Simulation summary

## bare TiN(100), reaction Mo(NMe2)4 → C8H23MoN4* + H* (by C-H scission, on the surface's metal atoms; Mo(NMe2)4 = tetrakis(dimethylamido)molybdenum) at a full inhibitor layer of acetic acid (bound by AcOH → C2H3O2* + ½ H2; 5.6 per nm²), 1.78 nm² cell
r2SCAN+rVV10 results
remark: not checked against measurements; from a constrained structure, not a true saddle; its electronic state is in doubt
activation barrier (from the adsorbed state): 3.37 eV

## clean Si(001)-(2×1) with a subsurface Sb atom under the reaction site, reaction SiH3CH3(g) → SiH2CH3* + H* (dissociative adsorption) at the two atoms of one dimer (bare Si and bare Si), A = 2.36 nm² per surface cell
r2SCAN+rVV10 results
remark: this method missed its lab check on barriers
activation barrier (from the adsorbed state): 0.34 eV
transition-state energy (relative to the separated reactants): -0.25 eV
reverse barrier: 1.94 eV

## Cl-terminated Si0.5Ge0.5(100)-(2×1) surface with one Cl per dimer atom, etch step (*Si)SiCl3 + *Ge-Cl → *Si-*Ge + SiCl4(g) (SiCl4 leaving, with a neighbour's Cl; once the site has reacted with 2 Cl2), surface area of 1.22 nm² per cell
RPBE//r2SCAN+rVV10 results
remark: r2SCAN+rVV10 missed its lab check on barriers; includes the strain of a crowded layer; one random arrangement of the alloy
activation barrier: 0.12 eV

## bare W(110), reaction SiMe3Cl → SiC3H9* + Cl* (SiMe3Cl = chlorotrimethylsilane), 1.13 nm² cell
RPBE//r2SCAN+rVV10 results
remark: r2SCAN+rVV10 missed its lab check on barriers
activation barrier (from the adsorbed state): 0.74 eV
transition-state energy (relative to the separated reactants): 1.00 eV

## Si(110), with one H on each top Si atom, reaction Si-H* + SnCl4 → Si-SnCl3* + HCl, 1.25 nm² cell
r2SCAN+rVV10 results
remark: this method missed its lab check on barriers
activation barrier (from the adsorbed state): 1.83 eV
transition-state energy (relative to the separated reactants): 1.49 eV

## a-Al2O3 slab with 7.2 surface OH per nm², reaction O-H* + SiMe(NMe2)3 → O-SiMe(NMe2)2* + HNMe2 (SiMe(NMe2)3 = tris(dimethylamino)(methyl)silane), A = 1.11 nm² per cell
r2SCAN+rVV10 results
remark: this method missed its lab check on barriers; a higher saddle may lie on the way; one patch of a glass that a learned potential made; the slab has a lower form
activation barrier (from the adsorbed state): 0.79 eV
transition-state energy (relative to the separated reactants): -0.40 eV

## a-HfO2 slab with 6.7 surface OH per nm², reaction Ru(C6H6)(chd) → Ru(C6H6)* + chd (Ru(C6H6)(chd) = (benzene)(1,3-cyclohexadiene)ruthenium), A = 1.19 nm² per cell
rev-vdW-DF2//r2SCAN+rVV10 results
remark: r2SCAN+rVV10 missed its lab check on barriers; a higher saddle may lie on the way; a lower path may exist; a structure isn't fully relaxed; crowded by its periodic images; one patch of a glass that a learned potential made; the saddle covers only part of the step; the saddle may be that of another motion
activation barrier (from the adsorbed state): 2.87 eV
transition-state energy (relative to the separated reactants): 1.86 eV

## α-cristobalite SiO2(101) with 4.9 single silanols per nm², reaction O-H* + HfI4 → O-HfI3* + HI (first ligand exchange), 1.63 nm² cell
HSE06-D3(BJ)//r2SCAN+rVV10 results
remark: r2SCAN+rVV10 missed its lab check on barriers; a lower path may exist
activation barrier (from the adsorbed state): 0.49 eV
transition-state energy (relative to the separated reactants): -0.82 eV
reverse barrier (from an intermediate): 0.37 eV
overall barrier (largest rise from any state to a later one, desorption included): 0.80 eV

## clean C54-TiSi2(001), reaction Hf(OtBu)4 → C16H35HfO4* + H* (by C-H scission; Hf(OtBu)4 = tetrakis(tert-butoxo)hafnium), A = 1.57 nm² per cell
r2SCAN+rVV10 results
remark: this method missed its lab check on barriers; the slab has a lower form
activation barrier (from the adsorbed state): 0.88 eV
transition-state energy (relative to the separated reactants): -2.66 eV

## clean (111) surface of copper, reaction Co(CO)3(NO) → O* + C3CoNO3*, A = 0.88 nm² per cell
rev-vdW-DF2//r2SCAN+rVV10 results
remark: r2SCAN+rVV10 missed its lab check on barriers
activation barrier (from the adsorbed state): 0.73 eV
transition-state energy (relative to the separated reactants): 0.25 eV

## a-Ta2O5 slab with 4.7 surface OH per nm², reaction C3H9OSi* + H2 → C3H10OSi + H* at a full inhibitor layer of (dimethylamino)trimethylsilane (bound by SiMe3(NMe2) + H* → SiC3H9* + C2H7N; 3.9 per nm²), A = 1.27 nm² per cell
r2SCAN+rVV10 results
remark: this method missed its lab check on layers' densities and losses; one patch of a glass that a learned potential made; the slab has a lower form
activation barrier (from the adsorbed state): 1.60 eV
transition-state energy (relative to the separated reactants): 1.53 eV
reaction energy (from the separated reactants to the adsorbed products): 1.50 eV
reaction energy (from the separated reactants to the separated products): 2.20 eV
reaction energy (from the separated reactants to the separated products, with the surface annealed): 1.68 eV
desorption energy of the gaseous product: 0.70 eV

## Si3N4(0001) (β phase) covered by NH2 at 6.0 per nm² and NH at 6.0 per nm², etch step (*N)2(*NH)Si(NH2) + HF(g) + NH3(g) → (*N)2SiF(NH2)···*NH2 + NH3(g) (HF adding across the Si-N back bond (to *NH), with NH3 as the proton's relay), surface area of 1.50 nm² per cell
r2SCAN+rVV10 results
remark: this method missed its lab check on barriers; a lower path may exist
activation barrier (from the adsorbed state): 1.47 eV
transition-state energy (relative to the separated reactants): 0.22 eV
reverse barrier (from an intermediate): 0.84 eV
overall barrier (largest rise from any state to a later one, desorption included): 1.47 eV

## clean Ge(001)-(2×1), reaction SiH3CH3(g) → SiH2CH3* + H* (dissociative adsorption; SiH2CH3 goes to the Ge atom and H to the B atom) at the two atoms of one dimer (bare Ge and bare B), A = 2.56 nm² per surface cell
HSE06-D3(BJ)//r2SCAN+rVV10 results
remark: r2SCAN+rVV10 missed its lab check on barriers; a barrierless path may exist; a higher saddle may lie on the way; a lower path may exist; the saddle covers only a later part of the step; the saddle may be that of another motion
activation barrier (from the start of the path): 0.15 eV
transition-state energy (relative to the separated reactants): -0.74 eV
reverse barrier: 1.20 eV

## YF3(010) surface, ligand transfer F* + SiCl2(CH3)2 → Cl* + SiFCl(CH3)2, which hands Cl to a top Y atom (originally bonded to 8 F), surface area of 1.66 nm² per cell
HSE06-D3(BJ)//r2SCAN+rVV10 results
remark: r2SCAN+rVV10 missed its lab check on barriers; a higher saddle may lie on the way; the saddle covers only a later part of the step
activation barrier (from the adsorbed state): 0.53 eV
transition-state energy (relative to the separated reactants): -0.11 eV
overall barrier (largest rise from any state to a later one, desorption included): 0.73 eV

## clean InAs (110) facet, reaction Te (adatom) + As (top layer) → Te (top layer) + As (adatom) (an adatom's exchange into the top layer), A = 1.57 nm² per surface cell
rev-vdW-DF2//r2SCAN+rVV10 results
remark: not checked against measurements; a lower path may exist
activation barrier: 1.05 eV
reverse barrier: 0.71 eV

## hydrogen-terminated Si(001)-2×1 surface with one phosphorus atom just beneath the reaction site, reaction SiH4(g) + H* → SiH3* + H2(g) (exchange with a surface group; the molecule's Si atom gives one of its own H atoms to the leaving group, and takes the surface's) at a surface Si atom, A = 2.36 nm² per surface cell
HSE06-D3(BJ)//r2SCAN+rVV10 results
remark: not checked against measurements; its electronic state is in doubt
activation barrier (from the adsorbed state): 2.50 eV
transition-state energy (relative to the separated reactants): 2.20 eV
reverse barrier (from the adsorbed products): 2.50 eV
overall barrier (largest rise from any state to a later one, desorption included): 2.50 eV

## bare Mo(110), reaction MoOCl4 → MoOCl3* + Cl* at a full inhibitor layer of acetylacetone (enol) (bound by Hacac → C5H7O2* + ½ H2; 3.3 per nm²), 1.54 nm² cell
r2SCAN+rVV10 results
remark: not checked against measurements; an unconfirmed saddle; the adsorbed precursor is ionized, so this holds only at about one per cell
activation barrier (from the adsorbed state): 1.08 eV

## otherwise clean Ge(001)-2×1 at ε∥ = +1.5%, reaction H* + H* → H2(g) (recombinative desorption) at neighbouring atoms of two dimers in one row (Ge-H and Ge-H), A = 2.64 nm² per surface cell
r2SCAN+rVV10 results
remark: this method missed its lab check on barriers
activation barrier: 1.58 eV
reverse barrier (from the adsorbed products): 0.60 eV

## Cu2O(100) with a bridging OH density of 5.6 nm⁻², as a model of the native oxide on Cu, reaction Mo(C6H6)2 → Mo(C6H6)* + C6H6, A = 1.43 nm² per cell
HSE06-D3(BJ)//r2SCAN+rVV10 results
remark: r2SCAN+rVV10 missed its lab check on barriers; a higher saddle may lie on the way; a lower path may exist; an unconfirmed saddle; its electronic state is in doubt
activation barrier (from the adsorbed state): 1.81 eV